Calculated properties

SCAN run on VNbSi4 (C2/m) (remark: doubtful: it includes the strain energy of another functional's geometry) finished: E_form = -0.36 eV atom⁻¹
r²SCAN+D3(BJ) run on ordered InSe0.25S0.75 (P1, triclinic) finished: E_form = -0.72 eV atom⁻¹